Q: What does rev-vdW-DF2 give for MoCl3/Mo5Si3(110) (Si-terminated) (remark: this method missed its lab check)?
A: The adsorption energy (negative if bound) is -4.93 eV and the formation energy (against Mo(s), HCl(g) and H2(g)) is -3.84 eV.

Task: estimate the LAK with a full core hole on r2SCAN geometries result for an O atom (of a hydroxyl; neighbours Zn at 1.97 Å (which has 4 O), Zn at 1.99 Å (5 O); H at 0.972 Å; 0.97 Å from the defect) at interstitial H (charge +1; as a hydroxyl; nearest metals Zn at 2.4 Å, Zn at 2.5 Å, In at 2.7 Å, Ga at 2.7 Å and Zn at 2.8 Å) in a-InGaZnO4 cooled at a rate of 3 × 10¹² K/s (broadening of 1 eV, energy axis shifted so the ZnO peak matches experiment) (remark: not checked against measurements; a learned potential made the glass; includes a lasting rearrangement of the glass).
Answer: peak cross-section of the O K-edge absorption (1st of 3 peaks) 1.42 Mb, peak cross-section of the O K-edge absorption (2nd of 3 peaks) 0.57 Mb and peak cross-section of the O K-edge absorption (3rd of 3 peaks) 0.49 Mb

Task: estimate the r2SCAN+rVV10 result for the etch step (*Si)SiHCl2 + H2O(g) → *SiH + SiHCl2(OH)(g) (H2O breaking the last Si-Si back bond) on slab of Si(111) whose top-layer atoms are each capped with one H (lateral cell size: 1.15 nm²).
Answer: length of the new Si-H bond in the product 1.50 Å

Task: estimate the r2SCAN with spin–orbit coupling result for SrNi2P4 in Fddd (r2SCAN structure, axes a < b < c).
Answer: ballistic conductance per area (across the (001) plane) 0.254 ×10¹⁵ S/m², ballistic conductance per area (across the (100) plane) 0.279 ×10¹⁵ S/m², ballistic conductance per area (across the (010) plane) 0.370 ×10¹⁵ S/m², ballistic conductance per area (across the (110) plane) 0.304 ×10¹⁵ S/m², ballistic conductance per area (across the (101) plane) 0.279 ×10¹⁵ S/m² and ballistic conductance per area (across the (011) plane) 0.352 ×10¹⁵ S/m²

Task: estimate the optB88-vdW//r2SCAN+rVV10 result for an inhibitor layer of pyrrole (bound by pyrrole + OH* → C4H4N* + H2O) on non-crystalline Al2O3 with 7.2 surface OH groups per square nanometer (1.11 nm² periodic slab model) (remark: r2SCAN+rVV10 missed its lab check on layers' densities and losses; one patch of a glass that a learned potential made; sensitive to the site; the slab has a lower form; this layer may not form).
Answer: reaction energy per added molecule (from 0 to 0.9 per nm²) 0.05 eV, reaction energy per added molecule (from 0.9 to 1.8 per nm²) 0.10 eV, reaction energy per added molecule (from 1.8 to 2.7 per nm²) 0.21 eV and reaction energy per added molecule (from 2.7 to 3.6 per nm²) 0.73 eV

Q: What does harmonic transition-state theory on optB88-vdW//rev-vdW-DF2 give for the reaction Ir(MeCp)(chd)* → Ir(cyclo[CH2CHCHCHCHCH])(MeCp)* + H* on Ir(211) (chd: 1,3-cyclohexadiene) (remark: the same calculation in rev-vdW-DF2 missed its lab check on barriers; a pose with a barely broken bond is lower; DFT didn't follow the whole path)?
A: The log10 of the backward rate constant in s⁻¹ (300 °C, per site at unit coverages) is -7.4.

Task: estimate the transition-state theory on optB88-vdW//r2SCAN+rVV10 result for the reaction [C4H7O2]* + MoCl5 → Cl* + [C4H7O2]MoCl4 at a full inhibitor layer of butanoic acid (bound by nPrCOOH + NH2* → C4H7O2* + NH3; 4.3 per nm²) on a-Si3N4 surface bearing 4.3 NH2 groups and 4.3 NH groups per nm² (10 Pa gas pressure, 1.16 nm² cell) (remark: not checked against measurements; a structure isn't fully relaxed; from a constrained structure, not a true saddle; its edge-sharing tetrahedra may be unusually reactive; its electronic state is in doubt; one patch of a glass that a learned potential made; other bonds change too; the slab has a lower form; with estimated vibrations).
Answer: log10 of the rate constant of the reaction from the adsorbed state in s⁻¹ (400 °C) -22.1

Task: estimate the RPBE on PBEsol geometries result for W solute substituting for Rh at the edge dislocation with Burgers vector 1/2⟨110⟩ in rhodium in Fm-3m, cubic (Burgers vector b = 1/2⟨110⟩, ξ = ⟨112⟩, glide on (111), linear defect density of 1 per 9.3 Å) (remark: the same calculation in r2SCAN missed its lab check in other metals).
Answer: binding energy to the dislocation (positive if they attract) 0.23 eV

Task: estimate the HSE06 on r2SCAN+rVV10 geometries result for ZrO2 (Pca2₁) doped with Ge at 6.25% of the cation sublattice ((001) film, +1% biaxial strain, Zr30Ge2O64 SQS cell, homogeneous polarization switching via the tetragonal phase) (remark: the tetragonal structure is distorted).
Answer: theoretical band gap (at the transition state) 5.62 eV

Task: estimate the ωB97M-V/C-PCM//B3LYP-D4 result for the aqueous cleavage of the Si-Cl bond of Si(OSiH3)(OH)2-Cl (a cluster model of SiO2 with leftover Cl) by water (alt. to lowest path found, associative mechanism, pure H₂O, 3 additional explicit H₂O) (remark: this method missed its lab check).
Answer: Gibbs energy barrier at 25 °C (largest rise from the reactants or any minimum reached first) 39.6 kJ/mol

Task: estimate the PBE0-D3(BJ)//ωB97X-D3(BJ) result for gaseous AlH3(thf) (name: trihydrido(tetrahydrofuran)aluminium) (remark: not checked against measurements).
Answer: vertical ionization energy 9.50 eV and adiabatic ionization energy 8.26 eV

Task: estimate the HSE06 hybrid DFT result for the point defect B_Zr in HZO in P-1, triclinic (chemically ordered alloy).
Answer: distance from the B atom to its nearest neighbour, O (charge +3) 1.38 Å, displacement of the B atom from the lattice site (charge +3) 1.30 Å, distance from the B atom to its nearest neighbour, O (charge -1) 1.37 Å and displacement of the B atom from the lattice site (charge -1) 1.27 Å

Q: What does rev-vdW-DF2//r2SCAN+rVV10 give for GeCl4/a-HfO2 with 6.7 surface OH groups per nm² (associative (non-dissociative) adsorption at 0.84 nm⁻²) (remark: not checked against measurements; one small patch, and a learned potential made the glass; at best metastable, as a reacted form is lower in r2SCAN+rVV10)?
A: The adsorption energy (negative if bound) is -1.00 eV.

Q: What does rev-vdW-DF2 give for TiCl4(ads) on TiSi2(021) (C49 structure, Si termination, a < c < b) (remark: this method missed its lab check)?
A: The adsorption energy (negative if bound) is -0.44 eV and the formation energy (against Ti(s), HCl(g) and H2(g)) is -5.24 eV.

Task: estimate the PBEsol ΔSCF on r2SCAN+rVV10 geometries result for a surface Ni atom (bonded to 6 Al and 4 Ni, and to C of the adsorbate; level with the adsorbate-free surface's top heavy atom; Ni-Al 2.47 to 2.56 Å, Ni-Ni 2.83 to 2.92 Å, Ni-adsorbate C 1.94 Å) beside reacted W(CO)6 (split into C5O5W (on Al and Ni) and CO (on Ni)) on clean (110) surface of NiAl (surface coverage 1.08 nm⁻²) (remark: its lab check passed, but had no case like this; other products may be lower).
Answer: core-level Ni 2p3/2 binding energy (from the Fermi level, calibrated to one measured line) 853.18 eV and core-level Ni 2p3/2 binding-energy shift (relative to the substrate's own line) 0.30 eV

Task: estimate the harmonic transition-state theory on optB88-vdW//rev-vdW-DF2 result for the reaction Co(CH3CH(CH2)CH3)(tmeda)Cl* → Co(tmeda)Cl* + CH3CH(CH2)CH3* on Al/Co-terminated CoAl(110) (tmeda: tetramethylethylenediamine) (remark: the same calculation in rev-vdW-DF2 missed its lab check on barriers; the barrier may be far too high, as the path may not begin at the reactant's lowest pose).
Answer: log10 of the backward rate constant in s⁻¹ (300 °C, per site at unit coverages) 1.5

Task: estimate the r2SCAN on r2SCAN+rVV10 geometries result for a Mo atom (bonded to 5 Cl, and to 3 Ru of the surface) of intact adsorbed MoCl5 on bare Ru(0001) (coverage 0.99 per nm²).
Answer: Bader charge of Mo (ground state) 1.48 e, Bader charge of Mo (with the core hole, counting its charge) 1.04 e, local spin moment of Mo (ground state) 1.15 μB, local spin moment of Mo (with the core hole) 0.00 μB and adsorbate's gain of Bader electrons with the core hole (which overstates the charge transfer) 1.24

Q: What does a collision-limit estimate on ωB97M(2)//PBE0-D3(BJ) give for the gas-phase reaction WCl5(OH) → WCl4(OH) + Cl (remark: not checked against measurements)?
A: The log10 of an upper bound on the high-pressure rate constant in s⁻¹ (200 °C) is -5.5, the log10 of an upper bound on the high-pressure rate constant in s⁻¹ (300 °C) is -1.6 and the log10 of an upper bound on the high-pressure rate constant in s⁻¹ (400 °C) is 1.2.

Task: estimate the PBE0-D3(BJ)/SMD//B3LYP-D4 result for the aqueous cleavage of the Zn-O bond of Zn(OH)(H2O)2-OSn(OH)3 (a cluster model of an oxide of In, Ga, Zn or Sn, such as IGZO or ITO) by acid hydrolysis with H3O⁺ (hydrolysis reaction, 3 additional explicit waters, etchant concentration 1 mol/L) (remark: this method missed its lab check; a structure keeps a stray imaginary mode; includes the metal's uptake of water; the metal may hold too few waters; forms with a further bridge, which can be much lower, were left out).
Answer: Gibbs energy of the reactant complex relative to the separated reactants (25 °C) -113.6 kJ/mol

Q: What does r2SCAN ΔSCF on r2SCAN+rVV10 geometries give for a C atom (in C8H13HfO; bonded to 3 H and Hf) of the adsorbed product of the step O-H* + Hf(MeCp)2Me(OMe) → O-Hf(MeCp)Me(OMe)* + MeCpH on (101) surface of α-cristobalite SiO2 with a single-silanol density of 4.9 nm⁻² (surface coverage 0.61 nm⁻²) (remark: its lab check passed, but had no case like this; the product may have lower forms)?
A: The core-level C 1s binding energy (from the vacuum level of the adsorbate-free surface, calibrated to one measured line) is 288.61 eV.

Q: What does PBE0-D3(BJ)/SMD//B3LYP-D4 give for Ge-Si bond oxidation in an aqueous medium with H2O2 as the oxidizing agent (SiGe represented by a Ge(SiH3)(OH)2-SiH3 cluster) (1 further explicit water, etchant at 1 mol/L, multistep oxidation) (remark: this method missed its lab check; ωB97M-V's barriers for Ge and SiGe are far above those from measured etch rates)?
A: The Gibbs energy barrier at 25 °C (largest rise from the reactants or any minimum reached first) is 100.9 kJ/mol and the log10 of the Eyring rate per bond in s⁻¹ (25 °C, 1 mol/L of etchant) is -4.9.

Q: What does r2SCAN meta-GGA give for the O_i–H_i pair in cubic yttrium oxide in Ia-3, cubic (in the q = +1 charge state)?
A: The Bader charge of O (one atom 4.0 Å from the defect's centre) is -1.47 e, the Bader charge of O (one atom 4.2 Å from the defect's centre) is -1.45 e, the Bader charge of O (one atom 4.3 Å from the defect's centre) is -1.45 e, the Bader charge of O (one atom 4.5 Å from the defect's centre) is -1.46 e and the Bader charge of O (mean over 2 atoms 4.6 Å from the defect's centre) is -1.46 e.

Q: What does r2SCAN meta-GGA give for Hf0.5Zr0.5O2 (Pca2₁) doped with Ce at 9.38% of the cation sublattice (zero external stress, one Zr15Hf14Ce3O64 SQS supercell, one domain, index 1 for the long axis and 3 for the polar axis, pointing along P relative to fluorite) (remark: not checked against measurements)?
A: The elastic constant C44 is 85 GPa, the elastic constant C55 is 79 GPa and the elastic constant C66 is 116 GPa.

Task: estimate the r2SCAN+rVV10 result for the reaction O-H* + HfCp2Cl2 → O-Hf(C5H5)Cl2* + CpH (with further changes of bonds; HfCp2Cl2 = dichlorobis(cyclopentadienyl)hafnium) on non-crystalline TiO2 with 4.1 surface OH groups per square nanometer (1.46 nm² periodic slab model) (remark: not checked against measurements; one patch of a glass that a learned potential made).
Answer: reaction energy (from the separated reactants to the adsorbed products) -1.02 eV